DFT results

formula & symmetry & case & theory & remark & result \\
\hline
InHF2 & P4/mmm, #123 & +3% biaxial strain in the (001) plane & GGA-PBEsol & - & elastic strain energy 19.36 meV per atom; average in-plane normal stress (+ tensile, − compressive) 6.300 GPa \\
Hf2Zr3S10 & - & sheet, +2.4% biaxial strain in its plane & GGA-PBE & - & elastic strain energy 12.18 meV per atom; average in-plane stress (tensile positive) 1.985 N/m \\
MgGeN2 & P3m1, #156 & -0.8% uniaxial strain along [0001] & GGA-PBE & - & elastic strain energy 0.704 meV per atom; stress along the uniaxial loading direction (positive for tension) -1.927 GPa \\
La3Al3N2O6 & Cm & +3% uniaxial strain along [010], other dimensions held & MACE-MPA-0 (machine-learned potential) & - & elastic strain energy 8.385 meV per atom; stress along the uniaxial loading direction (positive for tension) 5.705 GPa \\
ordered Rb0.5K0.5CuO2 & Amm2, #38 & -1.6% biaxial strain in the (001) plane & MACE-MPA-0+D3(BJ) (machine-learned potential) & doubtful: it relaxed to a cell whose proportions differ from the given one's by over 8% & elastic strain energy 2.737 meV per atom; average in-plane normal stress (+ tensile, − compressive) -1.544 GPa \\
TaTi7SiC3 & Cm, #8 & +4.5% shear strain between [001] and [010] & PET-OMAD-S (machine-learned potential) & - & elastic strain energy 0.719 meV per atom; stress in shear 0.478 GPa \\
wurtzite CdSe & - & +3% uniaxial strain along [11-20] & DFT-LDA & - & elastic strain energy 3.161 meV per atom; stress along the uniaxial loading direction (positive for tension) 1.301 GPa \\
GeSe2 & I-42d, #122 & +3% uniaxial strain along [001] & GGA-PBEsol & - & elastic strain energy 0.811 meV per atom; stress along the uniaxial loading direction (positive for tension) 0.337 GPa \\
ordered Cd0.5Zn0.5O & Cm, #8 & -2% biaxial strain in the (001) plane & GGA-PBEsol & - & elastic strain energy 2.793 meV per atom; average in-plane normal stress (+ tensile, − compressive) -1.581 GPa \\
SnHfSrBaO6 & Pmmm, #47 & +1.6% uniaxial strain along [010] & GGA-PBE & - & elastic strain energy 2.531 meV per atom; stress along the uniaxial loading direction (positive for tension) 3.516 GPa \\
TiCs3F7 & P4/mbm, #127 & +1.2% biaxial strain in the (001) plane & GGA-PBE & - & elastic strain energy 0.444 meV per atom; average in-plane normal stress (+ tensile, − compressive) 0.276 GPa \\
MoTe2 & - & 2D form, +6% biaxial strain in its plane & PET-MAD-S 1.6 (machine-learned potential) & - & elastic strain energy 70.90 meV per atom; average in-plane stress (tensile positive) 4.297 N/m \\
Mn2HfTiO6 & R3 & +0.5% biaxial strain in the (0001) plane & SevenNet-l3i5 (machine-learned potential) & - & elastic strain energy 0.531 meV per atom; average in-plane normal stress (+ tensile, − compressive) 1.458 GPa \\
HgZnSe2 & P3m1 & +1.6% biaxial strain in the (10-10) plane, other dimensions held & TPSS & - & elastic strain energy 2.043 meV per atom; average in-plane normal stress (+ tensile, − compressive) 1.728 GPa \\
MoZrHfN3 & P3m1, #156 & +2.4% biaxial strain in the (0001) plane, other dimensions held & MACE-MPA-0 (machine-learned potential) & - & elastic strain energy 23.34 meV per atom; average in-plane normal stress (+ tensile, − compressive) 12.93 GPa \\
fluorite-type PtGa2 & Fm-3m & +1.6% biaxial strain in the (001) plane, other dimensions held & SevenNet-0 (machine-learned potential) & - & elastic strain energy 5.096 meV per atom; average in-plane normal stress (+ tensile, − compressive) 2.852 GPa \\
tausonite (TiSrO3) & - & +1.5% uniaxial strain along [111] & SCAN & doubtful: it includes the strain energy of another functional's geometry & elastic strain energy -2.304 meV per atom \\
ZrPbO3 & Amm2, #38 & +1% biaxial strain in the (010) plane, other dimensions held & DFT-LDA & - & elastic strain energy 2.717 meV per atom; average in-plane normal stress (+ tensile, − compressive) 3.023 GPa \\
VMnBa2O6 & Pmm2, #25 & +1.5% biaxial strain in the (001) plane & CHGNet 0.3.0 (machine-learned potential) & - & elastic strain energy 2.693 meV per atom; average in-plane normal stress (+ tensile, − compressive) 2.023 GPa \\
ordered Ta0.5Nb0.5C & R-3m, #166 & -0.75% uniaxial strain along [1-100] & PET-OMAD-S (machine-learned potential) & - & elastic strain energy 0.626 meV per atom; stress along the uniaxial loading direction (positive for tension) -2.399 GPa \\
ordered Hf0.5Zr0.5Se3 & - & 2D form, +3% biaxial strain in its plane & GGA-PBEsol & - & elastic strain energy 15.33 meV per atom; average in-plane stress (tensile positive) 3.149 N/m \\
Ag3Co & P-6m2, #187 & +2% biaxial strain in the (0001) plane, other dimensions held & GGA-PBE & doubtful & elastic strain energy 9.472 meV per atom \\
Ni9Fe2Mn & Cmmm, #65 & -0.5% biaxial strain in the (001) plane & PET-OMat-S (machine-learned potential) & - & elastic strain energy 0.413 meV per atom; average in-plane normal stress (+ tensile, − compressive) -1.204 GPa \\
ordered CdSe0.5Te0.5 & P3m1, #156 & -3% biaxial strain in the (0001) plane & bond-order (force field) & - & elastic strain energy 12.53 meV per atom; average in-plane normal stress (+ tensile, − compressive) -2.341 GPa \\